Computed values

[r2SCAN] MgNi3Fe5Cr3O16 (space group Cm, no. 8): D_calc = 5.20 g/cm3, signed distance to the hull of all other phases (positive above) = 3 meV per atom, cohesive energy (E_coh) = 5.29 eV per atom
[r2SCAN] HfMnZn2 (space group P-3m1, no. 164): D_calc = 9.52 g/cm3, signed distance to the hull of all other phases (positive above) = 13 meV per atom, cohesive energy (E_coh) = 3.35 eV per atom, total density of states (TDOS) at E_F = 0.43 per eV per atom
[r2SCAN] Sr2ZrSe4 (space group P2/c, no. 13): D_calc = 4.81 g/cm3, signed distance to the hull of all other phases (positive above) = 35 meV per atom, cohesive energy (E_coh) = 4.77 eV per atom
[r2SCAN] beryllium phosphide (space group P63mc, no. 186): D_calc = 2.24 g/cm3, cohesive energy (E_coh) = 3.92 eV per atom; vs experimental value: Be3P2 (Mn2O3 type, Ia-3): density = 2.234 g/cm³
[r2SCAN] MnFe5Ga2N8 (space group P-42m): D_calc = 5.47 g/cm3, cohesive energy (E_coh) = 4.68 eV per atom, total density of states (TDOS) at E_F = 0.206 per eV per atom
[r2SCAN+rVV10] Cu5InSe4 (space group P1, no. 1): D_calc = 6.33 g/cm3, signed distance to the hull of all other phases (positive above) = 32 meV per atom, cohesive energy (E_coh) = 3.68 eV per atom, total density of states (TDOS) at E_F = 0.00 per eV per atom
[r2SCAN] Ag2HfTiO5 (space group Cmm2, no. 35): D_calc = 7.01 g/cm3, signed distance to the hull of all other phases (positive above) = 72 meV per atom, cohesive energy (E_coh) = 5.80 eV per atom
[r2SCAN] wurtzite lithium fluoride: D_calc = 2.19 g/cm3, signed distance to the hull of all other phases (positive above) = 32 meV per atom, cohesive energy (E_coh) = 4.37 eV per atom; vs experimental value: LiF (Fm-3m): density = 2.639 g/cm³ (single crystal, 298 K), cohesive energy = 850 kJ/mol
[r2SCAN] Cr4Co11H15 (space group I4/m): D_calc = 7.30 g/cm3, signed distance to the hull of all other phases (positive above) = 96 meV per atom, cohesive energy (E_coh) = 3.27 eV per atom, total density of states (TDOS) at E_F = 0.43 per eV per atom
[r2SCAN+U] cobalt dioxide (space group Fd-3m, no. 227): D_calc = 4.91 g/cm3
[r2SCAN] Zn2In2NbN5 (space group P21, no. 4): D_calc = 6.34 g/cm3, signed distance to the hull of all other phases (positive above) = 15 meV per atom, cohesive energy (E_coh) = 4.21 eV per atom
[r2SCAN] CaTa2S6 (space group P21/c, no. 14), no spin: D_calc = 4.83 g/cm3, cohesive energy (E_coh) = 5.32 eV per atom
[r2SCAN+rVV10] Ti2TaS5 (space group P-3m1): D_calc = 5.01 g/cm3, signed distance to the hull of all other phases (positive above) = 7 meV per atom, cohesive energy (E_coh) = 5.70 eV per atom, total density of states (TDOS) at E_F = 0.35 per eV per atom
[r2SCAN+U] Cu3NiO6 (space group P21/c, no. 14): D_calc = 6.07 g/cm3, signed distance to the hull of all other phases (positive above) = 108 meV per atom, total density of states (TDOS) at E_F = 0.09 per eV per atom
[r2SCAN+U] CaTi2O4 (space group I41/a, no. 88): D_calc = 3.75 g/cm3, signed distance to the hull of all other phases (positive above) = 72 meV per atom
[r2SCAN] BeCrN2 (space group R3m, no. 160): D_calc = 4.88 g/cm3, cohesive energy (E_coh) = 4.99 eV per atom